{"formula": "PdSeS", "sg": "P21/c", "xc": "rVV10", "a-axis lattice constant [angstrom]": 5.721, "lattice parameter b [angstrom]": 5.821, "unit cell dimension c [angstrom]": 7.702}
{"formula": "Cd4HgSSe5Zn", "sg": "P1, triclinic", "xc": "DFT (r2SCAN)", "mean bond length at the Zn site for 4-fold coordination [angstrom]": 2.474}
{"formula": "indium gallium aluminum arsenide InGa3AlAs5", "sg": "Cm, monoclinic", "xc": "mBJ", "calculated maximum gap around the Fermi energy [eV]": 0.884, "calculated ε(lowest unoccupied) − ε(highest occupied) [eV]": 0.884}
{"formula": "NaAuTe", "sg": "P63/mmc", "case": "Sb substituting for Te, 1 in 8", "xc": "DFT (PBEsol)", "a-axis lattice constant [angstrom]": 4.606, "unit cell dimension c [angstrom]": 8.552, "doped-site bond distance d_avg, averaged over the 3 nearest neighbours [angstrom]": 2.608, "relative change in mean atomic volume [%]": 0.732}
{"formula": "mercury indium aluminum oxide HgInAlO4", "sg": "R3m, rhombohedral", "xc": "DFT (PBE)", "a-axis lattice constant [angstrom]": 3.343, "unit cell dimension c [angstrom]": 27.93, "density [g cm⁻³]": 7.490, "nearest-neighbor distance averaged over all atoms [angstrom]": 2.019, "closest atom–atom distance [angstrom]": 1.851}
{"formula": "S3Sb4Se3", "sg": "P2/m, monoclinic", "case": "ultrathin sheet, 3L", "xc": "r2SCAN+D3(BJ)", "E_vac − E_VBM [eV]": 5.41}
{"formula": "SrPbF4", "sg": "R-3m", "case": "(11-20) surface, 4.2 Å film", "xc": "PET-MAD-S 1.6+D3(BJ) (machine-learned potential)", "E_surf [J m-2]": 0.49}
{"formula": "TiPt3SSe7", "sg": "Pm", "case": "neutral Se vacancy (site 1 of 7), 24-atom cell", "xc": "rev-vdW-DF2", "density of states within about 0.4 eV of the Fermi energy [states/eV per atom]": 0.296}
{"formula": "LiNaNbO6Ta", "sg": "R3, rhombohedral", "xc": "HSE06@PBE", "calculated E_gap [eV]": 5.10}
{"formula": "calcium lanthanum copper germanide CaLaCu4Ge4", "sg": "C2/m, monoclinic", "case": "(010) surface, 8.4 Å thick", "xc": "DFT (PBE)", "E_surf [J m-2]": 1.14}
{"formula": "cesium rubidium iodide CsRbI2", "sg": "R-3m, rhombohedral", "xc": "MACE-MPA-0 (machine-learned potential)", "cell volume per atom [Å3/atom]": 55.2}
{"formula": "GeNi4Si", "sg": "Pmn21, orthorhombic", "xc": "DFT (PBEsol)", "a-axis lattice constant [angstrom]": 3.732, "lattice parameter b [angstrom]": 5.006, "unit cell dimension c [angstrom]": 7.092, "density [g cm⁻³]": 8.407, "nearest-neighbor distance averaged over all atoms [angstrom]": 2.323, "mean bond length at the Ni site for 13-fold coordination [angstrom]": 2.554}
{"formula": "Ca-Bi compound CaBi2", "sg": "Cmcm, orthorhombic", "case": "(001) surface, 4.5 Å thick", "xc": "DFT (PBEsol)", "remark": "doubtful", "density of states within about 0.2 eV of the Fermi energy [states/eV per atom]": 0.793}
{"formula": "As2Ga3Sb (010)", "sg": "Cc, monoclinic", "case": "3.6 Å thick", "xc": "BLYP", "remark": "doubtful: it includes the strain energy of another functional's geometry", "E_surf [J m-2]": 0.20}
{"formula": "BNS2Ti4", "sg": "P-3m1, trigonal", "case": "neutral titanium-site vacancy (6-fold site), 32-atom supercell, referenced to the pure elements", "xc": "PET-OMAD-S (machine-learned potential)", "E_f [eV]": 5.07}
{"formula": "InGa2P3", "sg": "P3m1", "case": "(11-20) surface, 3.9 Å film", "xc": "HSE06@PBE", "E_vac − E_VBM [eV]": 5.96}